Computed values

crystal, symmetry, system, functional, remark, result
monoclinic HfO2, No. 14, "point defect Na(Hf), charge -2, spin 1/2, about C1 symmetry, nucleus: O with 1 O at 2.15 Å and 4 Hf at 2.19 to 2.31 Å, 2.15 Å from the atom with the most spin", DD-PBE0 on HSE06 geometries, this charge is never the stable one, a_iso(¹⁷O) -65.3 MHz; ¹⁷O dipolar hyperfine coupling T (A∥ = a_iso + 2T) -45.5 MHz; e²qQ/h for ¹⁷O -4.22 MHz; site spin magnetisation (Voronoi-cell integration) 0.274 electrons
HfZrO4, No. 7, "V(O)–V(O) pair, polar orthorhombic phase, Hf and Zr in alternate (001) planes, charge +1, spin 1/2, on the O site with 1 Hf and 2 Zr at a mean 2.11 Å and the O site with 2 Hf and 2 Zr at a mean 2.19 Å, about C1 symmetry, nucleus: O with 2 Zr at 2.11 to 2.24 Å and 2 Hf at 2.20 to 2.24 Å, 4.54 Å from the atom with the most spin", r²SCAN on HSE06 geometries, in a test radical the isotropic part was over 25% off the all-electron value, a_iso(¹⁷O) -10.6 MHz; ¹⁷O dipolar hyperfine coupling T (A∥ = a_iso + 2T) -4.00 MHz
beta-Ga2O3, No. 12, "point defect Cu(Ga), charge -1, spin 1/2, on the Ga site with 6 O at a mean 2.00 Å, about C1 symmetry, nucleus: O with 3 Ga at 1.83 to 2.01 Å and 1 Cu at 2.25 Å, 2.25 Å from the atom with the most spin", PBEsol on HSE06 geometries, -, a_iso(¹⁷O) -4.55 MHz; ¹⁷O dipolar hyperfine coupling T (A∥ = a_iso + 2T) -3.72 MHz; e²qQ/h for ¹⁷O 3.49 MHz; site spin magnetisation (Voronoi-cell integration) 0.018 electrons
wurtzite ZnO, P63mc, "Cu on Zn's site next to a vacancy of Zn, charge -2, spin 1/2, about Cs symmetry, nucleus: O with 1 Cu at 1.82 Å and 2 Zn at 1.88 Å, 1.82 Å from the atom with the most spin", DD-PBE0 on HSE06 geometries, -, a_iso(¹⁷O) -23.0 MHz; ¹⁷O dipolar hyperfine coupling T (A∥ = a_iso + 2T) -20.2 MHz; e²qQ/h for ¹⁷O 4.21 MHz; site spin magnetisation (Voronoi-cell integration) 0.118 electrons
rock salt MgO, -, "V(O)–V(Mg) pair, charge -1, spin 1/2, about C4v symmetry, nucleus: O with 6 Mg at 2.09 to 2.13 Å, 3.66 Å from the atom with the most spin, mean of 4 alike", PBEsol on HSE06 geometries, -, a_iso(¹⁷O) -17.6 MHz; ¹⁷O dipolar hyperfine coupling T (A∥ = a_iso + 2T) -2.58 MHz; e²qQ/h for ¹⁷O -0.58 MHz; site spin magnetisation (Voronoi-cell integration) 0.019 electrons
zinc blende GaAs, No. 216, "V(Ga)–O(As) pair, charge -1, spin 1/2, about Cs symmetry, nucleus: O with 3 Ga at 2.00 Å, part of the defect, 4.35 Å from the atom with the most spin", DD-PBE0 on HSE06 geometries, -, a_iso(¹⁷O) -0.04 MHz; ¹⁷O dipolar hyperfine coupling T (A∥ = a_iso + 2T) -0.32 MHz; e²qQ/h for ¹⁷O 7.44 MHz; site spin magnetisation (Voronoi-cell integration) 0.002 electrons
alpha-quartz SiO2, No. 154, "F(i)–N(O) pair, charge +1, spin 1/2, about C1 symmetry, nucleus: O with 2 Si at 1.58 to 1.64 Å, 2.63 Å from the atom with the most spin", PBEsol on HSE06 geometries, -, a_iso(¹⁷O) -4.50 MHz; ¹⁷O dipolar hyperfine coupling T (A∥ = a_iso + 2T) -5.68 MHz; e²qQ/h for ¹⁷O -4.48 MHz; site spin magnetisation (Voronoi-cell integration) 0.033 electrons
bixbyite In2O3, -, "point defect Fe(In), charge 0, spin 5/2, on the In site with 6 O at a mean 2.19 Å, about C2 symmetry, nucleus: O with 1 Fe at 2.02 Å and 3 In at 2.21 to 2.24 Å, 2.02 Å from the atom with the most spin, mean of 2 alike", PBEsol on HSE06 geometries, -, a_iso(¹⁷O) -11.3 MHz; ¹⁷O dipolar hyperfine coupling T (A∥ = a_iso + 2T) -2.30 MHz; e²qQ/h for ¹⁷O 1.55 MHz; site spin magnetisation (Voronoi-cell integration) 0.148 electrons
monoclinic ZrO2, -, "point defect Zr(i), charge +1, spin 1/2, about C1 symmetry, nucleus: O with 4 Zr at 2.13 to 2.26 Å, 4.7 Å from the atom with the most spin", DD-PBE0 on HSE06 geometries, -, a_iso(¹⁷O) -5.33 MHz; ¹⁷O dipolar hyperfine coupling T (A∥ = a_iso + 2T) -2.26 MHz; e²qQ/h for ¹⁷O -0.61 MHz; site spin magnetisation (Voronoi-cell integration) 0.017 electrons
zircon-type HfSiO4, -, "point defect V(O), charge -3, spin 1/2, about Cs symmetry, nucleus: O with 1 Si at 1.62 Å and 2 Hf at 2.16 to 2.17 Å, 3.69 Å from the atom with the most spin, mean of 2 alike", PBEsol on HSE06 geometries, the state is in doubt, a_iso(¹⁷O) -17.0 MHz; ¹⁷O dipolar hyperfine coupling T (A∥ = a_iso + 2T) -2.49 MHz; e²qQ/h for ¹⁷O -2.47 MHz; site spin magnetisation (Voronoi-cell integration) 0.041 electrons
α-Al2O3, R-3c, "Cl on O's site next to interstitial H, charge +1, spin 1/2, about C1 symmetry, nucleus: O with 4 Al at 1.86 to 2.00 Å and 1 H at 2.04 Å, 2.04 Å from the atom with the most spin, mean of 2 alike", PBEsol on HSE06 geometries, this charge is never the stable one, a_iso(¹⁷O) -38.5 MHz; ¹⁷O dipolar hyperfine coupling T (A∥ = a_iso + 2T) -10.3 MHz; e²qQ/h for ¹⁷O 2.00 MHz; site spin magnetisation (Voronoi-cell integration) 0.060 electrons
InGaZnO4, No. 10, "Zn(Ga)–Si(Ga) pair, Ga and Zn ordered in rows, charge +1, spin 1/2, about C1 symmetry, nucleus: O with 1 Ga at 1.94 Å and 2 Zn at 2.06 to 2.15 Å, with the most spin", r²SCAN on HSE06 geometries, in a test radical the isotropic part was over 25% off the all-electron value, a_iso(¹⁷O) -75.5 MHz; ¹⁷O dipolar hyperfine coupling T (A∥ = a_iso + 2T) -88.7 MHz
sinoite (Si2N2O), -, "V(O)–C(N) pair, charge 0, spin 1/2, about C1 symmetry, nucleus: O with 2 Si at 1.63 Å, 2.89 Å from the atom with the most spin", DD-PBE0 on HSE06 geometries, -, a_iso(¹⁷O) -6.14 MHz; ¹⁷O dipolar hyperfine coupling T (A∥ = a_iso + 2T) -2.48 MHz; e²qQ/h for ¹⁷O -5.54 MHz; site spin magnetisation (Voronoi-cell integration) 0.015 electrons
anatase (TiO2), -, "point defect Sn(Ti), charge +1, spin 1/2, about C2v symmetry, nucleus: O with 2 Ti at 2.13 Å and 1 Sn at 2.19 Å, with the most spin", DD-PBE0 on HSE06 geometries, -, a_iso(¹⁷O) -41.5 MHz; ¹⁷O dipolar hyperfine coupling T (A∥ = a_iso + 2T) -122 MHz; e²qQ/h for ¹⁷O -12.5 MHz; site spin magnetisation (Voronoi-cell integration) 0.827 electrons